Calculated properties

CsSnI2Cl [Pnma] / G0W0 with spin-orbit coupling / calculated band gap Eg: 1.25 eV